Relaxed structures from a DFT study of the aqueous equilibrium [Ni(C3H4N2)2(H2O)4]²⁺ ⇌ [Ni(C3H4N2)2(OH)(H2O)3]⁺ + H⁺; ligand, in any protonation state: pyrazole

They can include metastable forms and fragments. Learned potentials proposed many of the starting structures.

A dissolved species (6 C, 15 H, 4 N, 1 Ni and 4 O atoms, charge +1, triplet), relaxed in B3LYP-D4 in a continuum of water:
30
pbc="F F F"
Ni 0.069 0.221 -1.106
C 0.517 -3.04 1.299
C 1.898 -2.788 1.273
C 2.019 -1.672 0.433
N 0.797 -1.307 0.004
N -0.133 -2.141 0.535
H -0.034 -3.818 1.829
H 2.691 -3.331 1.783
H 2.908 -1.122 0.123
C -1.54 1.263 2.62
C -1.501 2.566 2.135
C -0.974 2.447 0.834
N -0.713 1.166 0.554
N -1.06 0.465 1.645
H -1.869 0.851 3.572
H -1.808 3.472 2.65
H -0.772 3.22 0.095
O 1.805 1.439 -1.022
O 0.901 -0.626 -2.881
O -1.669 -1.014 -1.306
O -0.784 1.66 -2.424
H -0.944 -0.555 1.633
H 2.543 1.066 -1.532
H 2.145 1.538 -0.119
H 0.312 -0.564 -3.65
H 1.073 -1.575 -2.769
H -2.488 -0.582 -1.02
H -1.421 -1.649 -0.573
H -0.281 2.49 -2.437
H -1.687 1.919 -2.177

A dissolved species (6 C, 15 H, 4 N, 1 Ni and 4 O atoms, charge +1, triplet), relaxed in B3LYP-D4 in a continuum of water:
30
pbc="F F F"
Ni -0.735 0.384 -0.678
C 3.321 0.931 -0.185
C 3.523 -0.228 -0.929
C 2.229 -0.654 -1.292
N 1.317 0.19 -0.802
N 1.99 1.139 -0.137
H 4.017 1.609 0.304
H 4.473 -0.698 -1.175
H 1.92 -1.52 -1.876
C -0.852 -0.768 3.287
C -0.947 -2.085 2.845
C -0.958 -1.993 1.438
N -0.877 -0.713 1.063
N -0.814 0.012 2.188
H -0.811 -0.339 4.286
H -1.002 -2.983 3.455
H -1.02 -2.783 0.691
O -0.731 1.464 -2.541
O -2.868 0.694 -0.75
O -0.449 2.042 0.481
O -1.102 -1.37 -1.863
H -1.496 2.056 -2.626
H -0.891 2.816 0.105
H -0.905 -1.21 -2.8
H -3.133 1.32 -0.057
H 0.045 2.042 -2.624
H -0.73 1.032 2.051
H -0.549 -2.127 -1.615
H 1.392 1.86 0.306
H -3.36 -0.119 -0.552

A dissolved species (6 C, 13 H, 4 N, 1 Ni and 3 O atoms, charge +1, triplet), relaxed in B3LYP-D4 in a continuum of water:
27
pbc="F F F"
Ni -0.986 -0.157 0.583
C 2.684 1.421 1.472
C 3.12 0.117 1.683
C 1.987 -0.687 1.448
N 0.944 0.081 1.122
N 1.38 1.349 1.139
H 3.198 2.378 1.534
H 4.118 -0.207 1.967
H 1.878 -1.769 1.499
C -0.752 0.744 -3.433
C -0.392 -0.586 -3.632
C -0.419 -1.163 -2.349
N -0.774 -0.245 -1.441
N -0.969 0.899 -2.113
H -0.868 1.576 -4.125
H -0.145 -1.069 -4.574
H -0.201 -2.184 -2.041
O -0.964 -2.27 0.668
O -1.789 -0.235 2.537
O -1.329 1.783 0.393
H -2.441 -0.939 2.688
H -1.086 -2.656 1.55
H -1.806 2.157 1.146
H -1.241 1.716 -1.551
H 0.694 2.076 0.906
H -2.224 0.584 2.825
H -1.616 -2.713 0.1

A dissolved species (6 C, 15 H, 4 N, 1 Ni and 4 O atoms, charge +1, triplet), relaxed in B3LYP-D4 in a continuum of water:
30
pbc="F F F"
Ni -0.054 0.165 -1.103
C 2.182 -2.106 1.44
C 1.327 -3.175 1.132
C 0.434 -2.633 0.198
N 0.752 -1.344 -0.02
N 1.824 -1.01 0.742
H 3.03 -2.073 2.125
H 1.351 -4.19 1.525
H -0.405 -3.096 -0.32
C -0.831 1.609 2.754
C -1.91 2.256 2.161
C -1.842 1.896 0.801
N -0.797 1.088 0.588
N -0.199 0.925 1.779
H -0.473 1.583 3.781
H -2.644 2.896 2.645
H -2.492 2.178 -0.025
O 1.857 1.098 -0.859
O 0.641 -0.617 -2.973
O -1.858 -0.881 -1.496
O -0.802 1.764 -2.294
H 0.639 0.334 1.834
H 2.174 0.482 -0.134
H 1.808 1.979 -0.458
H 0.54 -1.582 -3.014
H 1.594 -0.464 -3.081
H -2.516 -0.315 -1.931
H -2.289 -1.188 -0.682
H -0.407 1.772 -3.181
H -0.634 2.649 -1.931

A dissolved species (6 C, 11 H, 4 N, 1 Ni and 2 O atoms, charge +1, singlet), relaxed in B3LYP-D4 in a continuum of water:
24
pbc="F F F"
Ni 0.287 -1.12 0.703
C -0.353 -0.06 -3.155
C -1.682 -0.294 -2.822
C -1.655 -0.705 -1.478
N -0.392 -0.718 -1.032
N 0.383 -0.326 -2.058
H 0.119 0.269 -4.078
H -2.553 -0.183 -3.463
H -2.472 -0.983 -0.815
C 0.923 2.427 2.439
C 0.286 2.951 1.317
C -0.044 1.837 0.53
N 0.371 0.715 1.14
N 0.952 1.092 2.289
H 1.352 2.902 3.32
H 0.084 3.997 1.099
H -0.557 1.797 -0.427
O 0.271 -3.003 0.26
O 0.906 -1.5 2.398
H 1.368 -2.351 2.406
H -0.008 -3.586 0.987
H 1.394 -0.258 -1.947
H 1.305 0.337 2.888
H -0.286 -3.237 -0.503

A dissolved species (6 C, 11 H, 4 N, 1 Ni and 2 O atoms, charge +1, singlet), relaxed in B3LYP-D4 in a continuum of water:
24
pbc="F F F"
Ni -0.915 0.753 -0.505
C 2.714 2.23 -0.333
C 3.11 0.953 0.106
C 1.928 0.213 0.13
N 0.915 1.019 -0.268
N 1.393 2.252 -0.552
H 3.316 3.124 -0.499
H 4.11 0.613 0.366
H 1.76 -0.826 0.4
C -0.654 -2.573 1.739
C -0.666 -3.206 0.501
C -0.778 -2.169 -0.44
N -0.832 -0.989 0.193
N -0.755 -1.249 1.51
H -0.587 -2.96 2.753
H -0.602 -4.273 0.304
H -0.818 -2.209 -1.527
O -0.991 2.508 -1.265
O -2.835 0.608 -0.714
H -1.602 3.11 -0.806
H -3.201 -0.293 -0.688
H -0.035 2.826 -1.083
H -3.201 1.029 -1.511
H -0.774 -0.491 2.19

A dissolved species (6 C, 11 H, 4 N, 1 Ni and 2 O atoms, charge +1, singlet), relaxed in B3LYP-D4 in a continuum of water:
24
pbc="F F F"
Ni -0.882 0.145 1.008
C 2.372 -2.087 1.657
C 2.61 -1.916 0.296
C 1.545 -1.126 -0.166
N 0.721 -0.84 0.855
N 1.237 -1.427 1.946
H 2.921 -2.622 2.429
H 3.44 -2.31 -0.285
H 1.34 -0.764 -1.169
C 0.008 1.96 -2.504
C -0.887 1.029 -3.019
C -1.327 0.292 -1.906
N -0.736 0.749 -0.794
N 0.068 1.758 -1.173
H 0.597 2.742 -2.978
H -1.181 0.9 -4.057
H -2.028 -0.538 -1.85
O -1.039 -0.474 2.738
O -2.498 1.193 1.206
H -1.489 0.18 3.292
H -2.941 1.419 0.37
H 0.698 -1.317 2.813
H -3.178 0.793 1.775
H 0.626 2.262 -0.485

A dissolved species (6 C, 11 H, 4 N, 1 Ni and 2 O atoms, charge +1, singlet), relaxed in B3LYP-D4 in a continuum of water:
24
pbc="F F F"
Ni -0.715 -0.488 -1.034
C -1.332 -2.085 2.584
C -0.401 -1.146 3.02
C -0.03 -0.436 1.867
N -0.696 -0.919 0.806
N -1.476 -1.913 1.259
H -1.896 -2.85 3.114
H -0.04 -0.994 4.034
H 0.671 0.387 1.761
C 2.556 1.847 -0.515
C 1.606 2.849 -0.354
C 0.367 2.207 -0.521
N 0.558 0.905 -0.767
N 1.888 0.703 -0.761
H 3.644 1.862 -0.478
H 1.785 3.9 -0.145
H -0.642 2.611 -0.471
O -0.811 -0.029 -2.912
O -1.915 -1.863 -1.291
H -2.427 -1.722 -2.101
H -0.791 -0.791 -3.516
H -2.064 -2.385 0.563
H 2.272 -0.227 -0.926
H -0.114 0.577 -3.216

A dissolved species with 12 outer waters (6 C, 39 H, 4 N, 1 Ni and 16 O atoms, charge +1, triplet), relaxed in B3LYP-D4 in a continuum of water:
66
pbc="F F F"
Ni 0.589 0.009 0.602
C 0.632 -3.224 3.098
C 1.967 -3.418 2.71
C 2.236 -2.324 1.875
N 1.134 -1.558 1.783
N 0.143 -2.103 2.535
H 0.007 -3.833 3.753
H 2.641 -4.224 2.997
H 3.143 -2.064 1.332
C -0.262 1.561 4.422
C -0.016 2.801 3.841
C 0.263 2.514 2.49
N 0.194 1.198 2.272
N -0.125 0.638 3.449
H -0.52 1.273 5.439
H -0.038 3.774 4.325
H 0.514 3.19 1.676
O 2.504 0.914 0.458
O 1.011 -1.219 -1.093
O -1.393 -0.816 0.737
O -0.256 1.517 -0.634
H -0.214 -0.387 3.496
H 3.097 0.381 -0.125
H 2.896 0.887 1.366
H 0.499 -1.093 -1.929
H 0.878 -2.177 -0.855
H -2.004 -0.086 0.976
H -1.241 -1.395 1.528
H 0.311 2.329 -0.571
H -1.136 1.73 -0.24
O -4.056 0.61 -1.745
H -3.57 -0.256 -1.764
H -4.999 0.385 -1.732
O 3.705 -0.789 -1.295
H 3.958 -0.394 -2.143
H 2.755 -1.043 -1.397
O -0.462 -0.993 -3.383
H -0.478 -0.016 -3.563
H -0.161 -1.43 -4.193
O -1.982 -4.314 -1.17
H -2.274 -3.389 -1.358
H -2.547 -4.613 -0.442
O -2.498 -1.631 -1.641
H -1.813 -1.453 -2.328
H -2.064 -1.381 -0.79
O 0.654 -3.848 -0.548
H -0.301 -4.067 -0.686
H 0.832 -4.019 0.39
O 1.677 3.362 -3.41
H 0.892 2.773 -3.517
H 2.4 2.905 -3.867
O -0.517 1.681 -3.37
H -1.442 1.976 -3.562
H -0.475 1.612 -2.386
O -2.752 1.552 0.471
H -3.198 2.239 0.988
H -3.359 1.316 -0.273
O -3.164 2.268 -3.767
H -3.416 3.173 -3.529
H -3.545 1.699 -3.054
O 1.69 3.382 -0.627
H 2.204 2.622 -0.28
H 1.822 3.375 -1.604
O 3.334 0.672 3.06
H 2.89 1.363 3.576
H 2.806 -0.128 3.225

A dissolved species with 12 outer waters (6 C, 39 H, 4 N, 1 Ni and 16 O atoms, charge +1, triplet), relaxed in B3LYP-D4 in a continuum of water:
66
pbc="F F F"
Ni 0.535 -0.469 -0.415
C 4.522 -0.493 -1.804
C 4.468 -1.838 -1.457
C 3.171 -2.019 -0.938
N 2.491 -0.869 -0.97
N 3.324 0.044 -1.495
H 5.313 0.114 -2.24
H 5.254 -2.581 -1.563
H 2.701 -2.919 -0.544
C 1.38 -2.276 3.323
C 0.349 -3.135 2.957
C -0.053 -2.684 1.685
N 0.68 -1.629 1.311
N 1.544 -1.399 2.312
H 2 -2.224 4.215
H -0.053 -3.969 3.527
H -0.834 -3.065 1.031
O 0.248 0.538 -2.31
O -1.458 0.017 0.066
O 1.142 1.292 0.449
O -0.221 -2.235 -1.385
H -0.692 0.597 -2.605
H 0.398 1.703 0.911
H -0.488 -2.17 -2.34
H -1.681 -0.182 1.013
H 0.612 1.448 -2.253
H 2.202 -0.602 2.268
H 0.399 -2.978 -1.342
H 3.01 1.014 -1.628
H -2.175 -0.408 -0.46
O 2.934 1.033 2.204
H 2.258 1.195 1.434
H 3.809 1.29 1.879
O -4.551 2.76 0.809
H -5.006 3.017 -0.006
H -3.588 2.83 0.6
O -4.677 0.02 1.232
H -3.893 -0.135 1.798
H -4.693 0.999 1.1
O -1.268 2.232 3.159
H -0.313 2.275 3.401
H -1.336 2.541 2.231
O 1.881 2.585 -1.618
H 1.578 2.22 -0.711
H 1.966 3.544 -1.533
O -2.327 0.308 -3.196
H -2.957 -0.008 -2.509
H -2.81 0.945 -3.743
O -2.203 -0.243 2.646
H -1.754 -0.935 3.155
H -1.826 0.626 2.954
O 1.358 2.284 4.052
H 2.019 1.898 3.424
H 1.67 3.184 4.227
O -0.98 -2.022 -3.992
H -1.516 -1.208 -3.872
H -0.105 -1.694 -4.297
O -1.834 2.692 0.419
H -1.366 3.241 -0.228
H -1.683 1.754 0.141
O 1.562 -0.853 -4.31
H 2.215 -1.442 -3.903
H 1.203 -0.32 -3.561
O -3.751 -0.855 -1.153
H -4.195 -0.574 -0.306
H -3.912 -1.807 -1.242
